monoclinic ZrO2, nearest-neighbor Al_Zr–Cl_O pair, charge -1, spin 1/2, on the O site with 3 Zr at a mean 2.09 Å, about C1 symmetry, nucleus: Zr with 7 O at 2.03 to 2.33 Å, 3.96 Å from the atom with the most spin; HSE06 (remark: not checked against measurements); CQ(⁹¹Zr): -32.0 MHz; asymmetry parameter of the electric-field-gradient (EFG) tensor: 0.32